Computed values

compound  symmetry  case  functional  remark  result
tetragonal ordered W₀.₄Mo₀.₆(110) slab  I4/mmm  -  r2SCAN meta-GGA  -  workfunction 4.69 eV
orthorhombic CaAlO₄B  Ccc2  -  r2SCAN meta-GGA  -  density ρ 2.61 g/cm³; energy relative to the most stable decomposition products 10 meV per atom; cohesive energy (E_coh) 6.46 eV/atom
cubic LaNa₃O₃  Pm3̄m  -  r2SCAN+rVV10  -  average volume per atom 16.3 Å³ per atom
tetragonal CuMnZr₄(110) slab  P4/mcc  slab: large  RPBE  -  RPBE-calculated oxygen adsorption energy ΔE_O* -2.235 eV
orthorhombic Ni₄ZrHf₂Si₄  Immm  -  DFT (PBEsol)  -  shear modulus μ 120 GPa; E-modulus 297 GPa
tetragonal Al₄FeMn(001) slab  P4/mmm  -  r2SCAN meta-GGA  -  E_surf 1.50 J m⁻²
orthorhombic GeIrO₄  Cmmm  -  r2SCAN meta-GGA  -  elongation of the Wulff shape 1.01; Wulff shape flatness 1.37; Wulff area ratio A_{hkl}/A_total for the dominant form 29 %; weighted surface energy of the Wulff shape 1.644 J m⁻²; energy of formation for a particle 5 nanometres in size -1.150 eV/atom
InGaO2  R-3m  -  r2SCAN+rVV10  -  shear modulus μ 84 GPa; E-modulus 215 GPa
monoclinic Sc₃SiTe₂(101̄) slab  C2/m  -  r2SCAN meta-GGA  -  workfunction 3.66 eV
orthorhombic ordered Hf₀.₂₅Ti₀.₇₅N(201) slab  Cmmm  -  RPBE  on (201), N next to Hf, H to Hf and N  activation barrier Ea for dissociating gaseous NH₃ on the surface, calculated with the RPBE functional 0.23 eV; dissociation barrier of adsorbed NH₃ (RPBE) 0.80 eV; RPBE energy of the NH₃ dissociation transition state relative to the gas-phase molecule and clean surface 0.226 eV
orthorhombic GaTiSi  Cmcm  -  DFT-LDA  -  density ρ 5.64 g/cm³; energy relative to the most stable decomposition products 23 meV per atom; total DOS at the Fermi energy 0.52 per eV per atom
rhombohedral Cr₂Ta₂C₃  R3̄m  -  r2SCAN meta-GGA  -  largest atomic magnetic moment 1.92 μ_B; volume magnetization μ0M 0.00 T; magnitude of the spin polarisation P at the Fermi energy 0.00 %; FM stabilisation energy against the most favourable competing order -130.9 meV per magnetic atom